DFT results

Within r²SCAN, tetragonal TaAu4 in I4/m, no. 87 is found to have a volume per atom of 17.3 Å3/atom.